- PbSiGe2 (P-4m2): rSCAN (remark: doubtful: it includes the strain energy of another functional's geometry) formation energy from the elements 0.22 eV per atom
- CoZnO2 (R-3m), started as C2/m: DFT-PBEsol formation energy from the elements -0.94 eV per atom
- PtLi4 (Im-3m): PET-OMat-S (machine-learned potential) formation energy from the elements -0.22 eV per atom
- ordered SnZr0.5Ti0.5O3 (P4mm): DFT-PBEsol formation energy from the elements -2.44 eV per atom
- Ga5AlAs6 (Cm): PBE+D3 formation energy from the elements -0.38 eV per atom
- ordered Sn0.5Ge0.5O2 (I-4m2): DFT-PBE formation energy from the elements -1.52 eV per atom
- Ba2OCl2 (Cmmm): SevenNet-0+D3(BJ) (machine-learned potential) formation energy from the elements -2.68 eV per atom
- GaBAsP (R3m): PET-OMat-S (machine-learned potential) (remark: doubtful: it includes the strain energy of another functional's geometry) formation energy from the elements -0.11 eV per atom
- Pt2ReGa (Fm-3m): SevenNet-0 (machine-learned potential) formation energy from the elements 0.00 eV per atom
- RuWC2 (P3m1): DFT-r2SCAN formation energy from the elements 0.53 eV per atom
- Ni2OS (P3m1): DFT-PBEsol formation energy from the elements -0.46 eV per atom
- Au2Mg (I4/mmm): PBEsol+D3(BJ) formation energy from the elements -0.49 eV per atom
- Cd2ZnO3 (Imm2): SevenNet-0+D3(BJ) (machine-learned potential) formation energy from the elements -1.17 eV per atom
- CsCl-type ScAl: DFT-PBEsol formation energy from the elements -0.47 eV per atom
- MoTi2Al6 (C222): DFT-r2SCAN formation energy from the elements -0.17 eV per atom
- NbReS2Te2 (Pm): r²SCAN+rVV10 (remark: doubtful: it includes the strain energy of another functional's geometry) formation energy from the elements -0.53 eV per atom
- LiMnAs (P4/nmm): DFT-PBE (remark: doubtful: it includes the strain energy of another functional's geometry) formation energy from the elements -0.50 eV per atom
- Sr2PbTiO6 (P4mm): DFT-PBEsol formation energy from the elements -2.47 eV per atom
- ordered BaZr0.5Ti0.5O3 (P4/mmm): DFT (LDA) formation energy from the elements -3.63 eV per atom
- Ag2PbGeSe4 (I-4): DFT-PBEsol formation energy from the elements -0.17 eV per atom
- GeSe (P6_3mc): DFT-r2SCAN (remark: doubtful: it includes the strain energy of another functional's geometry) formation energy from the elements -0.02 eV per atom; vs experimental value: GeSe (Pnma): formation enthalpy -50.3 kJ/mol (298.15 K)
- InGaNSb (Pmm2): PET-OMat-S (machine-learned potential) formation energy from the elements 0.10 eV per atom
- InTaN2O (C2/m): MACE-MPA-0 (machine-learned potential) formation energy from the elements -0.95 eV per atom
- Na2BaMgP2O8 (P-3m1): DFT (LDA) (remark: doubtful: it includes the strain energy of another functional's geometry) formation energy from the elements -2.85 eV per atom